Crystal, Symmetry, Theory, Calculated band gap [eV]
SnZnS2, P-6m2, DFT-HSE06, 0.9
NiCu2Sn, "Pmmn, No. 59", DFT (LDA), 0.0